Calculated properties

Compound	Symmetry	Method	Volume [Å^3/atom]
orthorhombic Zr4BN3	No. 63	r2SCAN meta-GGA	12.4